Computed values

Q: What does r2SCAN meta-GGA give for ScZrInN [P-3m1]?
A: The D_calc is 6.34 g cm⁻³, the cohesive energy is 5.50 eV per atom and the density of states at the Fermi level is 0.591 per eV per atom.

Task: estimate the r2SCAN meta-GGA result for Li₂Ca₂C₃O₉ [R32, rhombohedral].
Answer: D_calc 2.35 g cm⁻³ and cohesive energy 5.72 eV per atom

Task: estimate the r2SCAN meta-GGA result for VSbO₄ [Pnna, orthorhombic].
Answer: magnetic moment per atom 0.00 Bohr magnetons per atom

Q: What does r2SCAN+rVV10, for one domain at 0 K give for ZnCl₂ [I-42d, tetragonal]?
A: The absolute value of the piezoelectric charge constant d33 along the c axis is 0.0 pC/N.